Simulation summary

Task: estimate the LDA+SOC result for Ge8SSe7 (Pm).
Answer: mh* (harmonic average over directions) 0.403 mₑ

Q: What does SevenNet-l3i5 (machine-learned potential) give for ZrHfCN (P4/mmm, tetragonal)?
A: The bulk modulus B is 256 GPa.

Task: estimate the PET-OMat-S (machine-learned potential) result for PdCoB2 (I-4m2).
Answer: lowest zone-centre optic mode frequency (negative when imaginary) 102.5 cm⁻¹

Q: What does DFT (r2SCAN) give for NbMoGe2Si2 (F222, orthorhombic)?
A: The crystal density is 7.237 g/cm³, the average nearest-neighbour interatomic distance is 2.558 Å, the unit-cell parameter a is 4.786 Å, the b-axis lattice constant is 8.629 Å, the unit-cell parameter c is 8.673 Å and the ⟨d⟩ from the Nb site to its 14 NNs is 2.891 Å.